Calculated properties

Crystal; System; Method; Remark; Average F-Ga ICOHP for added F bonded to 2 Ga (at least one of them more than 0.6 Å above the F) [eV]; Average F-Ga bond order (ICOBI) for added F bonded to 2 Ga (at least one of them more than 0.6 Å above the F)
initially bare GaAs(110), after adsorbing 13.3 F per nm²; 1.35 nm² cell; r2SCAN+rVV10; "a rebuilt layer, which a real surface needn't reach; from a provisional projection"; -4.23; 0.37